Computed values

Q: What does PET-OMAD-S (machine-learned potential) give for YInC3N6 (#8)?
A: The G_Hill is 36.78 GPa, the E_Hill is 98.05 GPa, the νH is 0.333, the aggregate compressional wave velocity VP is 6.011 km/s, the aggregate shear-wave velocity VS is 3.007 km/s and the θD from the mean sound velocity is 438.4 K.

Q: What does r²SCAN give for V5CoGe2 (#115)?
A: The calculated density is 7.444 g/cm3, the mean nearest-neighbour distance is 2.405 Å, the lattice parameter a is 4.672 Å, the length of lattice vector c is 4.689 Å and the average Ge-site bond length (12 nearest neighbors) is 2.615 Å.